Computed values

| Crystal | Symmetry | System | Theory | Remark | Result |
|---|---|---|---|---|---|
| Si2 Ta1 | #180 | Hf$_{\mathrm{Si}}$ | PBEsol on r²SCAN geometries | not checked against measurements | solution energy (against bulk Hf and bulk Si) 1.95 eV |
| sinoite (Si$_{2}$N$_{2}$O) | - | B$_{\mathrm{i}}$, ground-state configuration along the migration path | DFT (PBEsol) | a rival form or path lies close; not checked against measurements | lowest principal value of the elastic dipole (positive if it expands the crystal) (charge +3, Fermi level at the valence band top) -20.2 eV; middle principal value of the elastic dipole (positive if it expands the crystal) (charge +3, Fermi level at the valence band top) -3.3 eV; highest principal value of the elastic dipole (positive if it expands the crystal) (charge +3, Fermi level at the valence band top) -0.6 eV |
| Ni-doped Σ7 (321)[$\bar{1}$11] symmetric tilt grain boundary of fcc Rh | - | on Rh sites, solute coverage 1.23 atoms/nm² | LDA + Landauer transport | the same calculation in r2SCAN missed its lab check on pure metals' clean boundaries; what a magnetic solute adds depends strongly on the functional; the functionals differ on the solute's moment; may not be converged; its magnetic state is unsure | specific resistance added to the clean boundary's -0.012 fΩ m²; specific resistance 0.493 fΩ m²; mean electron reflection probability 53.1 %; Landauer conductance per area 1.077 ×10¹⁵ S/m² |
| quartz (SiO$_{2}$) | #154 | S$_{\mathrm{O}}$-Mg$_{\mathrm{Si}}$ complex, charge -1, spin 1/2, about C1 symmetry, nucleus: S with 1 Si at 2.08 Å and 1 Mg at 2.53 Å, part of the defect and with the most spin | PBEsol on HSE06 geometries | - | net spin on the atom (in its Voronoi cell) 0.688 electrons |
| rock salt AlN with Fe on 8.33% of the cation sites | - | stress-free, one quasi-random Al44Fe4N48 cell | DFT (PBEsol) | the same calculation in r2SCAN+rVV10 missed its lab check; a structure wasn't relaxed in its final electronic state; an electronic state is unsure | energy relative to the wurtzite phase 159.7 meV per formula unit |
| breaking of the Si-N bond by F⁻(aq) in silicon nitride modeled as the cluster Si(NH$_{2}$)$_{2}$(OH)-NHSiH$_{3}$ | - | 1 further explicit water, etchant at 1 mol/L, associative path | DLPNO-CCSD(T)/CBS//B3LYP-D4 plus ωB97M-V/SMD solvation | this method missed its lab check; in ωB97M-V/SMD it lies below a neighboring minimum, so is no barrier from that side; with so few waters the separated reactants lie too high, so the etchant seems too reactive | Gibbs energy of the third transition state relative to the separated reactants (Si-N breaks and H transfer, 25 °C) 45.2 kJ/mol |
| cadmoselite (CdSe) | - | Pd$_{\mathrm{Cd}}$ | HSE06 hybrid DFT | spin-orbit coupling matters here, and is left out; less sure for a partly filled d or f shell | transition level above valence band (+1/0) 0.28 eV; transition level below conduction band (+1/0) 1.30 eV; transition level above valence band (0/-1) 1.18 eV; transition level below conduction band (0/-1) 0.40 eV |
| amorphous In-Ga-Zn oxide (In:Ga:Zn = 4:1:1) | - | In atom (bonded to 6 O at 2.07 to 2.32 Å), defect-free, quenched sample 7 | LAK on r²SCAN geometries | such values missed their lab check, which had only other elements; a learned potential made the glass | quadrupole coupling C_Q of ¹¹⁵In 131 MHz |
| gaseous S(OEt)2 | - | name: diethoxosulfur | B2GP-PLYP-D3(BJ)//ωB97X-D3(BJ) | not checked against measurements | vertical ionization energy 8.40 eV; adiabatic ionization energy 7.79 eV; adiabatic electron affinity 0.15 eV; anion vertical detachment energy 2.40 eV |
| rutile SnO$_{2}$ | - | Bi$_{\mathrm{Sn}}$, global-minimum configuration found for each charge state | DD-r²SCAN | not checked against measurements | lowest principal value of the elastic dipole (positive if it expands the crystal) (charge +1, Fermi level at the valence band top) 1.3 eV; middle principal value of the elastic dipole (positive if it expands the crystal) (charge +1, Fermi level at the valence band top) 4.9 eV; highest principal value of the elastic dipole (positive if it expands the crystal) (charge +1, Fermi level at the valence band top) 5.9 eV |
| gaseous TiClI | - | name: chloroiodotitanium | G0W0@ωB97X-D3(BJ)//ωB97X-D3(BJ) | not checked against measurements | binding energy of occupied level 1 (counted from the highest, with levels of like energy grouped) 8.6 eV; binding energy of occupied level 2 (counted from the highest, with levels of like energy grouped) 9.8 eV; binding energy of occupied level 3 (counted from the highest, with levels of like energy grouped) 10.1 eV; binding energy of occupied level 4 (counted from the highest, with levels of like energy grouped) 10.8 eV; binding energy of occupied level 5 (counted from the highest, with levels of like energy grouped) 10.9 eV; binding energy of occupied level 6 (counted from the highest, with levels of like energy grouped) 12.0 eV |
| clean 4H-SiC (11$\bar{2}$0) | - | C atom (bonded to 2 H, O and C) of intact adsorbed EtOH, 0.93 nm⁻² coverage | r²SCAN on r²SCAN+rVV10 geometries | at best metastable, as a reacted form is lower | Bader charge of C (ground state) 0.43 e |
| Al(CH$_{2}$CHCH$_{2}$)(CH$_{3}$)$_{2}$* → Al(CH$_{2}$CHCH$_{2}$)(CH$_{3}$)* + CH$_{3}$* on Al-terminated Ni$_{2}$Al$_{3}$(10$\bar{1}$1) | - | - | RPBE//rev-vdW-DF2 | this method puts whole depositions too far uphill | reaction energy (each species adsorbed separately) -0.43 eV |
| N1 Ti1 | #225 | Be$_{\mathrm{i}}$ diffusion | optB86b-vdW on r²SCAN geometries | not checked against measurements | migration barrier (in all three dimensions) 1.95 eV; solution energy at the highest saddle (against bulk Be) 5.65 eV |
| the first intermediate in the aqueous cleavage of the Si-Si bond of SiH(NH2)2-SiH3 (a cluster model of silicon-rich nitride) by F⁻ | - | 3 further explicit waters, etchant at 1 mol/L, associative path; at this point: adduct | B3LYP-D4/C-PCM | - | Si-Si distance (bond to the leaving group) 2.364 Å; Si-F distance (new bond) 1.827 Å; angle between the new bond and the bond to the leaving group 91 degrees |
| Si1 Ta2 | #140 | free-standing [001] nanowire (d = 0.64 nm), Ta$_{6}$Si$_{4}$ per period, 10 atoms in total | r2SCAN meta-GGA | magnetic here, unlike the bulk, perhaps spuriously; functionals differ widely on its moments | largest atomic magnetic moment 0.18 μB; lowest atomic magnetic moment (negative if opposed to the largest) -0.18 μB; net sum of the atomic magnetic moments (per 10-atom cell) 0.00 μB |
| uptake of one C$_{2}$H$_{2}$O$_{4}$ by [Sb(OH)$_{6}$]⁻ in water, releasing 2 H$_{2}$O and forming [Sb(C$_{2}$O$_{4}$)(OH)$_{4}$]⁻ | - | ligand, in any protonation state: oxalate | ωB97M-V/C-PCM//B3LYP-D4 with no outer waters | not checked against measurements, and ωB97M-V/SMD's mean absolute error on binding constants is 9.3 log units | log10 of the equilibrium constant at 25 °C 12.3 |
| cyclic surface species cyclo[CH(CH$_{2}$CH$_{3}$)CH$_{2}$CH$_{2}$CH$_{2}$CH$_{2}$] on the mixed aluminum/ruthenium-terminated RuAl(110) face | - | - | rev-vdW-DF2 | - | longest C-C bond length within the adsorbate 1.55 Å; C-H bond length within the adsorbate 1.15 Å |
| AlN(10$\bar{1}$0) (clean surface) | - | surface N atom (bonded to 3 Al, and to B of the adsorbate; 0.1 Å above the adsorbate-free surface's top heavy atom) beside reacted BF3 (split into BF2 (on Al and N) and F (on Al)), 1.08 nm⁻² coverage | r²SCAN ΔSCF on r²SCAN+rVV10 geometries | its lab check passed, but had no case like this; other products may be lower | core-level N 1s binding energy (from the vacuum level of the adsorbate-free surface, calibrated to one measured line) 402.84 eV; core-level N 1s binding-energy shift (relative to the substrate's own line) 1.73 eV; initial-state part of the N 1s shift (relative to the substrate's own line) 1.09 eV; final-state (screening) part of the N 1s shift (relative to the substrate's own line) 0.64 eV |
| dissociation step *Pt(CH$_{3}$)(CO)$_{2}$ → *Pt(CO)$_{2}$ + *CH$_{3}$ on the (111) facet of Pt | - | - | harmonic transition-state theory on RPBE//rev-vdW-DF2 | a ligand is bound by another atom than usual; the barrier may be too low, as DFT didn't follow the whole path; an earlier saddle may be higher | log10 of the forward rate constant in s⁻¹ (200 °C) 8.8; log10 of the forward rate constant in s⁻¹ (300 °C) 9.6; log10 of the forward rate constant in s⁻¹ (400 °C) 10.1 |
| Ga1 In1 O4 Zn1 | #160 | Rh$_{\mathrm{In}}$, ordered model, charge q = 0, n$_{def}$ = 1×10²⁰ cm⁻³ | PBEsol (partly with r²SCAN force constants) + T-matrix and Boltzmann transport | the same calculation in r2SCAN missed its lab check; the real, disordered material conducts heat much less well | mean phonon-defect scattering rate from the force-constant change alone (0.5 THz) 0.0057 ns⁻¹; mean phonon-defect scattering rate from the force-constant change alone (1 THz) 0.084 ns⁻¹; mean phonon-defect scattering rate from the force-constant change alone (1.5 THz) 0.44 ns⁻¹; mean phonon-defect scattering rate from the force-constant change alone (2 THz) 1.5 ns⁻¹; mean phonon-defect scattering rate from the force-constant change alone (3 THz) 19 ns⁻¹; mean phonon-defect scattering rate from the force-constant change alone (4 THz) 35 ns⁻¹ |
| initially bare α-Al$_{2}$O$_{3}$(1$\bar{1}$02) with 6.6 × 10¹⁴ O atoms/cm² each replaced by 2 Cl | - | surface area of 1.22 nm² per cell | r²SCAN+rVV10 | a rebuilt layer, which a real surface needn't reach | mean Bader charge before the modification (surface Al bonded to 1 Cl of the added atoms) 2.59 e; mean Bader charge after the modification (surface Al bonded to 1 Cl of the added atoms) 2.58 e; mean length of the intact back bonds to O before the modification (surface Al bonded to 1 Cl of the added atoms) 1.896 Å; mean length of the intact back bonds to O after the modification (surface Al bonded to 1 Cl of the added atoms) 1.894 Å |
| pristine Ag(111) | - | ordered monolayer of the alkyne C10H18 (R-C≡CH → RCC* + ½ H2, R = octyl), surface density 5.56 molecules per nm², 2 in each cell | r²SCAN+rVV10 on rev-vdW-DF2 geometries | this kind of calculation missed its lab check; such changes were mostly too negative | change in work function on coating -1.76 eV |
| Fe on Si's site near the interface of pseudomorphic Si0.75Ge0.25 on Si(001) | - | in Si$_{0.75}$Ge$_{0.25}$, 2.1 Å from interface 1, bonded to 4 Si atoms | HSE06 hybrid DFT | one site in one model; this method missed its lab check | isotropic Fe-57 hyperfine coupling of the atom with the most spin (charge state -2) -12.2 MHz |
| H$_{2}$ on F-precovered (15.4 F/nm²) Ru/Si-terminated CsCl-type RuSi(110) | - | in-plane cell area 0.97 nm² | rev-vdW-DF2 | this method missed its lab check on clean surfaces; the surface itself rearranges; the layer rearranges into a lower form than its reference; an adsorbed state may be short-lived; the layer has a lower arrangement that the search missed; the search may have missed a lower arrangement of the layer; may include a further rebuilding of the surface; the layer is metastable | adsorption energy (negative if bound) 0.46 eV; change in adsorption energy from the clean surface (positive if weaker) 0.81 eV |
| silicon nitride wet-etch step in which water, aided by H$_{3}$PO$_{4}$, cleaves the Si-N bond of the model cluster Si(NH$_{2}$)$_{2}$F-NHSiH$_{3}$ in aqueous solution | - | associative attack at 1 molar etchant, with 3 more water molecules included explicitly | ωB97M-V/C-PCM//B3LYP-D4 | this method missed its lab check; the change with temperature is unreliable; probably overstates the barrier, as another protonated group would leave first; another of the molecules may react from a side branch more easily; ωB97M-V's Si-N barriers are far below those from measured etch rates | log10 of the Eyring rate per bond in s⁻¹ (80 °C, 1 mol/L of etchant) 3.2; log10 of the Eyring rate per bond in s⁻¹ (160 °C, 1 mol/L of etchant) 5.1 |
| Al7 B1 N8 | #8 | Pd$_{\mathrm{i}}$, ordered phase of the alloy | DD-RSH-CAM | a lower state may be missing; this method missed its lab check on levels | zero phonon line (electron capture at charge +1) 3.80 eV; relaxation energy (electron capture at charge +1) 0.85 eV; mean phonon energy (electron capture at charge +1) 90 meV; lower bound on the Huang Rhys factor (electron capture at charge +1) 9.4; classical barrier to nonradiative capture (electron capture at charge +1) 2.58 eV; emission peak if radiative (electron capture at charge +1) 2.96 eV |
| gas-phase reaction MoH2Cp2 + SiF(OSiH3)3 → MoH2CpF + Si(OSiH3)3(cyclo[CHCHCHCHCH]) | - | second reactant: a molecular model of a fluoride; surface modeled: silica | transition-state theory with Eckart tunneling on ωB97M-V//ωB97X-D3(BJ) | not checked against measurements | log10 of the reaction probability per collision (100 °C, high-pressure limit) -36.3; log10 of the reaction probability per collision (200 °C, high-pressure limit) -30.2; log10 of the reaction probability per collision (300 °C, high-pressure limit) -26.3; log10 of the reaction probability per collision (400 °C, high-pressure limit) -23.4 |
| a Ge dangling bond (backed by three O) with added OH near the interface of nitrided GeO2 on Ge(001) | - | 5.1 Å into the amorphous GeO2 from interface 1 | HSE06 hybrid DFT | one site in one model | net spin moment (charge state 0) 0.00 μB |
| bixbyite Sc$_{2}$O$_{3}$ | - | Ge$_{\mathrm{i}}$ diffusion, path: the lowest for long-range travel, charge +4 | DFT (PBEsol) | not checked against measurements | lowest principal value of the saddle's elastic dipole less the ground state's orientation average (positive if it expands the crystal) -6.6 eV; middle principal value of the saddle's elastic dipole less the ground state's orientation average (positive if it expands the crystal) 6.9 eV; highest principal value of the saddle's elastic dipole less the ground state's orientation average (positive if it expands the crystal) 19.2 eV |
| monoclinic ZrO$_{2}$ | #14 | O$_{\mathrm{i}}$-Ti$_{\mathrm{Zr}}$ complex, charge -1, spin 1/2, about C1 symmetry, nucleus: O with 3 Zr at 2.05 to 2.18 Å, 2.53 Å from the atom with the most spin | r²SCAN on HSE06 geometries | this charge is never the stable one | net spin on the atom (in its Voronoi cell) 0.038 electrons |
| the reaction Hf(NH2)Cp2* + H* → Hf(NH2)(Cp)* + CpH* on Hf/N-terminated HfN(100) | - | - | optB88-vdW//rev-vdW-DF2 | the same calculation in rev-vdW-DF2 missed its lab check; the saddle is only one stage's, and another may be higher; a lower path, on which other bonds change too, may exist; the barrier may be far too high, as the path may not begin at the reactant's lowest pose; DFT didn't follow the whole path | activation barrier from the separately adsorbed reactants 2.22 eV |